DFT results

Q: What does r²SCAN give for the cubic double perovskite Ba2YTaO6(110) surface (film thickness 6.0 Å)?
A: The electron affinity is 2.51 eV.

Q: What does PET-OMAD-S (machine-learned potential) give for the (110) surface of rock-salt PbSe [Fm-3m] (13.2 Å film)?
A: The surface energy is 0.37 J/m².

Task: estimate the GGA-PBE result for the B20 PtAl(001) surface (film thickness 9.7 Å).
Answer: density of states within about 0.2 eV of the Fermi level 0.325 states/eV per atom

Q: What does GGA-PBE give for the point defect Bi_Sb⁰ in a sheet of BiSbSeTe2 (20-atom supercell)?
A: The electron affinity is 4.51 eV.

Task: estimate the GGA-PBEsol result for the (001) surface of WMo [Pmmm] (6.7 Å film).
Answer: mean distance to the nearest neighbour 2.661 Å, distance between the film's outermost nuclei 4.341 Å and shortest distance between two atoms 2.642 Å

Task: estimate the GGA-PBEsol result for NaLiCl2 [No. 123].
Answer: lattice constant a 3.796 Å and lattice constant c 5.365 Å

Task: estimate the r²SCAN result for the CuAl2-type Zr2Ni(101) surface (film thickness 4.0 Å).
Answer: surface energy 1.81 J/m²

Q: What does GGA-PBE give for BaTiTe3 [No. 194]?
A: The lattice constant a is 7.688 Å, the lattice constant c is 6.355 Å, the density is 5.799 g/cm³, the mean distance to the nearest neighbour is 2.997 Å and the mean distance from Ba to its 12 nearest neighbours is 3.840 Å.

Task: estimate the GGA-PBEsol result for the point defect C_Si⁰ in TiSiC2 [No. 156] (pure-element reservoirs, 36-atom supercell).
Answer: formation energy 4.55 eV

Q: What does LDA give for Na2TaNbO6 [No. 83]?
A: The volume is 11.5 Å³ per atom.

Task: estimate the revPBE+D3 result for Cl substituting for O (4-fold site) in AgCu7O4 [P2/m] (1 in 8) (remark: doubtful: it includes the strain energy of another functional's geometry).
Answer: substitution energy 1.74 eV

Q: What does GGA-PBE give for Ag2CuAl2 [No. 71]?
A: The lowest optical phonon at the zone centre (negative if imaginary) is 73.50 cm⁻¹.